DFT results

the gas-phase protolysis Ir(Me-amd)(CO)2 + N2H4 → Ir(NH2NH)(CO)2 + HMe-amd, HMe-amd: N,N'-dimethylacetamidine, Me-amd: N,N'-dimethylacetamidinate by transition-state theory with Eckart tunneling on r2SCAN-D4//ωB97X-D3(BJ) (remark: the same calculation in ωB97M-V missed its lab check on rates; overstated, as the saddle lies below the reactants) → log10(k$_∞$/cm³ molecule⁻¹ s⁻¹) at 100 °C -16.0, log10(k$_∞$/cm³ molecule⁻¹ s⁻¹) at 200 °C -14.3, log10(k$_∞$/cm³ molecule⁻¹ s⁻¹) at 300 °C -13.3, log10(k$_∞$/cm³ molecule⁻¹ s⁻¹) at 400 °C -13.1
gas-phase oxidative addition Ru(C2H5)Cp(CO) + NH3 → RuH(C2H5)(NH2)Cp(CO) by transition-state theory with Eckart tunneling on PW6B95-D3(BJ)//ωB97X-D3(BJ) (remark: the same calculation in ωB97M-V missed its lab check on rates; may be far slower at low pressure) → log10(k$_∞$/cm³ molecule⁻¹ s⁻¹) at 100 °C -28.9, log10(k$_∞$/cm³ molecule⁻¹ s⁻¹) at 200 °C -25.6, log10(k$_∞$/cm³ molecule⁻¹ s⁻¹) at 300 °C -23.5, log10(k$_∞$/cm³ molecule⁻¹ s⁻¹) at 400 °C -21.9
gas-phase formation of RhCl(CO)$_2$ and CH$_3$CHCH$_2$ from Rh(CH$_2$CHCH$_2$)(CO)$_2$ and HCl by protonolysis by transition-state theory with Eckart tunneling on CCSD(T)//ωB97X-D3(BJ) (remark: the same calculation in ωB97M-V missed its lab check on rates; a lower saddle may exist; its basis overbinds saddles with such heavy atoms, so the barrier is probably too low) → log10(k$_∞$/cm³ molecule⁻¹ s⁻¹) at 100 °C -23.3, log10(k$_∞$/cm³ molecule⁻¹ s⁻¹) at 200 °C -21.3, log10(k$_∞$/cm³ molecule⁻¹ s⁻¹) at 300 °C -19.9, log10(k$_∞$/cm³ molecule⁻¹ s⁻¹) at 400 °C -18.9
the gas-phase reaction HfCl4 + Si(NH2)3 → HfCl3 + SiCl(NH2)3, second reactant: a molecular model of a K centre, which is a threefold Si with an unpaired electron; surface modeled: silicon nitride by transition-state theory with Eckart tunneling on PW6B95-D3(BJ)//ωB97X-D3(BJ) (remark: not checked against measurements; in ωB97M-V at 300 °C it's limited by collisions, so only an upper bound; the pair has a much lower bound form, so the molecule may stay on the site instead; another of the model's groups binds in the highest saddle, which may lie too low; overstated, as the saddle lies below the reactants; the pair may be trapped as a complex; strong spin-orbit coupling is left out) → log10(k$_∞$/cm³ molecule⁻¹ s⁻¹) at 100 °C -10.2, log10(k$_∞$/cm³ molecule⁻¹ s⁻¹) at 200 °C -10.0, log10(k$_∞$/cm³ molecule⁻¹ s⁻¹) at 300 °C -10.1, log10(k$_∞$/cm³ molecule⁻¹ s⁻¹) at 400 °C -10.5
gas-phase ligand exchange Mo(CH2CHCH2)Cp(CO)2 + BH3 → MoHCp(CO)2 + BH2CH2CHCH2 by transition-state theory with Eckart tunneling on PBE0-D3(BJ)//ωB97X-D3(BJ) (remark: not checked against measurements) → log10(k$_∞$/cm³ molecule⁻¹ s⁻¹) at 100 °C -24.3, log10(k$_∞$/cm³ molecule⁻¹ s⁻¹) at 200 °C -20.5, log10(k$_∞$/cm³ molecule⁻¹ s⁻¹) at 300 °C -18.1, log10(k$_∞$/cm³ molecule⁻¹ s⁻¹) at 400 °C -16.7
gas-phase ligand exchange between TaCl$_5$ and Si$_2$H$_6$ to form TaHCl$_4$ and SiH$_3$SiH$_2$Cl by transition-state theory with Eckart tunneling on CCSD(T)//ωB97X-D3(BJ) (remark: not checked against measurements; its basis overbinds saddles with such heavy atoms, so the barrier is probably too low) → log10(k$_∞$/cm³ molecule⁻¹ s⁻¹) at 100 °C -25.3, log10(k$_∞$/cm³ molecule⁻¹ s⁻¹) at 200 °C -22.9, log10(k$_∞$/cm³ molecule⁻¹ s⁻¹) at 300 °C -21.4, log10(k$_∞$/cm³ molecule⁻¹ s⁻¹) at 400 °C -20.3
gas-phase abstraction Ti(N(CH3)2)4 + H → Ti(CH3NCH2)(N(CH3)2)3 + H2 by transition-state theory with Eckart tunneling on PW6B95-D3(BJ)//ωB97X-D3(BJ) (remark: not checked against measurements) → log10(k$_∞$/cm³ molecule⁻¹ s⁻¹) at 100 °C -10.6, log10(k$_∞$/cm³ molecule⁻¹ s⁻¹) at 200 °C -10.5, log10(k$_∞$/cm³ molecule⁻¹ s⁻¹) at 300 °C -10.4, log10(k$_∞$/cm³ molecule⁻¹ s⁻¹) at 400 °C -10.4
the gas-phase oxidative addition Ru(Me-amd)2(CO) + NH3 → RuH(Me-amd)2(NH2)(CO), Me-amd: N,N'-dimethylacetamidinate by transition-state theory with Eckart tunneling on PBE0-D3(BJ)//ωB97X-D3(BJ) (remark: the same calculation in ωB97M-V missed its lab check on rates; may be far slower at low pressure) → log10(k$_∞$/cm³ molecule⁻¹ s⁻¹) at 100 °C -27.5, log10(k$_∞$/cm³ molecule⁻¹ s⁻¹) at 200 °C -24.7, log10(k$_∞$/cm³ molecule⁻¹ s⁻¹) at 300 °C -22.7, log10(k$_∞$/cm³ molecule⁻¹ s⁻¹) at 400 °C -21.3
TaI$_5$ + SiH$_2$Cl$_2$ → Ta(SiHCl$_2$)I$_4$ + HI (silylation, gas phase) by transition-state theory with Eckart tunneling on ωB97M-V//ωB97X-D3(BJ) (remark: not checked against measurements) → log10(k$_∞$/cm³ molecule⁻¹ s⁻¹) at 100 °C -30.9, log10(k$_∞$/cm³ molecule⁻¹ s⁻¹) at 200 °C -27.6, log10(k$_∞$/cm³ molecule⁻¹ s⁻¹) at 300 °C -25.5, log10(k$_∞$/cm³ molecule⁻¹ s⁻¹) at 400 °C -24.0
gas-phase oxidative addition CoCp(CO) + NH3 → CoH(NH2)Cp(CO) by transition-state theory with Eckart tunneling on CCSD(T)//ωB97X-D3(BJ) (remark: the same calculation in ωB97M-V missed its lab check on rates; needs a change of spin, so may be far slower; may be far slower at low pressure; its basis overbinds saddles with such heavy atoms, so the barrier is probably too low) → common logarithm of the limiting high-pressure second-order rate constant in cm³/(molecule·s) at 100 °C via the singlet pathway -20.1, common logarithm of the limiting high-pressure second-order rate constant in cm³/(molecule·s) at 200 °C via the singlet pathway -18.9, common logarithm of the limiting high-pressure second-order rate constant in cm³/(molecule·s) at 300 °C via the singlet pathway -18.0, common logarithm of the limiting high-pressure second-order rate constant in cm³/(molecule·s) at 400 °C via the singlet pathway -17.4
the gas-phase addition MoO2F2 + HI → MoO(OH)F2I by transition-state theory with Eckart tunneling on ωB97M-V//ωB97X-D3(BJ) (remark: not checked against measurements; may be far slower at low pressure) → log10(k$_∞$/cm³ molecule⁻¹ s⁻¹) at 100 °C -21.8, log10(k$_∞$/cm³ molecule⁻¹ s⁻¹) at 200 °C -20.1, log10(k$_∞$/cm³ molecule⁻¹ s⁻¹) at 300 °C -18.9, log10(k$_∞$/cm³ molecule⁻¹ s⁻¹) at 400 °C -18.0
gas-phase abstraction Ru(EtCp)2 + H → Ru(cyclo[C(CH2CH2)CHCHCHCH])(EtCp) + H2 by transition-state theory with Eckart tunneling on r2SCAN-D4//ωB97X-D3(BJ) (remark: not checked against measurements) → log10(k$_∞$/cm³ molecule⁻¹ s⁻¹) at 100 °C -12.0, log10(k$_∞$/cm³ molecule⁻¹ s⁻¹) at 200 °C -11.7, log10(k$_∞$/cm³ molecule⁻¹ s⁻¹) at 300 °C -11.5, log10(k$_∞$/cm³ molecule⁻¹ s⁻¹) at 400 °C -11.3
gas-phase ligand exchange between MoOCl$_3$ and BH$_3$ to form MoH(O)Cl$_2$ and BH$_2$Cl by transition-state theory with Eckart tunneling on CCSD(T)//ωB97X-D3(BJ) (remark: not checked against measurements; in ωB97M-V at 300 °C it's limited by collisions, so only an upper bound; overstated, as the saddle lies below the reactants; its basis overbinds saddles with such heavy atoms, so the barrier is probably too low) → log10(k$_∞$/cm³ molecule⁻¹ s⁻¹) at 100 °C -9.2, log10(k$_∞$/cm³ molecule⁻¹ s⁻¹) at 200 °C -9.2, log10(k$_∞$/cm³ molecule⁻¹ s⁻¹) at 300 °C -9.3, log10(k$_∞$/cm³ molecule⁻¹ s⁻¹) at 400 °C -9.8
gas-phase ligand exchange Mo((CH3)3CN)2(N(CH3)2)2 + Si2H6 → MoH((CH3)3CN)2(N(CH3)2) + CH3N(CH3)SiH2SiH3 by transition-state theory with Eckart tunneling on PBE0-D3(BJ)//ωB97X-D3(BJ) (remark: not checked against measurements) → log10(k$_∞$/cm³ molecule⁻¹ s⁻¹) at 100 °C -22.0, log10(k$_∞$/cm³ molecule⁻¹ s⁻¹) at 200 °C -20.9, log10(k$_∞$/cm³ molecule⁻¹ s⁻¹) at 300 °C -20.1, log10(k$_∞$/cm³ molecule⁻¹ s⁻¹) at 400 °C -19.5
gas-phase ligand exchange between NbF$_5$ and SiH$_2$I$_2$ to form NbF$_4$I and SiH$_2$FI by transition-state theory with Eckart tunneling on r2SCAN-D4//ωB97X-D3(BJ) (remark: not checked against measurements) → log10(k$_∞$/cm³ molecule⁻¹ s⁻¹) at 100 °C -21.9, log10(k$_∞$/cm³ molecule⁻¹ s⁻¹) at 200 °C -20.4, log10(k$_∞$/cm³ molecule⁻¹ s⁻¹) at 300 °C -19.4, log10(k$_∞$/cm³ molecule⁻¹ s⁻¹) at 400 °C -18.7
gas-phase oxidative addition Ir(C2H4)Cp + H2O → IrH(C2H4)Cp(OH) by transition-state theory with Eckart tunneling on ωB97M-V//ωB97X-D3(BJ) (remark: this method missed its lab check on rates; may be far slower at low pressure) → log10(k$_∞$/cm³ molecule⁻¹ s⁻¹) at 100 °C -15.1, log10(k$_∞$/cm³ molecule⁻¹ s⁻¹) at 200 °C -14.8, log10(k$_∞$/cm³ molecule⁻¹ s⁻¹) at 300 °C -14.6, log10(k$_∞$/cm³ molecule⁻¹ s⁻¹) at 400 °C -14.4